Simulation summary

| Formula | Symmetry | Case | Functional | Remark | ⁶⁹Ga isotropic hyperfine coupling [MHz] | b(⁶⁹Ga) (axial hf term, A∥ = a + 2b) [MHz] |
|---|---|---|---|---|---|---|
| alpha-gallium mononitride | - | complex formed by substitutional scandium on the gallium site and a nitrogen interstitial, charge +1, spin 1, about Cs symmetry, nucleus: Ga with 4 N at 1.92 to 1.96 Å, 4.51 Å from the atom with the most spin, mean of 2 alike | PBEsol on HSE06 geometries | the isotropic part lacks core polarization | 9.41 | 1.24 |
| beta-Ga2O3 | C2/m | S on O's site next to a vacancy of Ga, charge 0, spin 1/2, on the Ga site with 4 O at a mean 1.84 Å and the O site with 3 Ga at a mean 1.87 Å, about C1 symmetry, nucleus: Ga with 6 O at 1.93 to 2.05 Å, 3.08 Å from the atom with the most spin | r2SCAN on HSE06 geometries | a lower, rearranged state exists; the isotropic part lacks core polarization; in a test radical the isotropic part was over 25% off the all-electron value | 43.2 | 2.30 |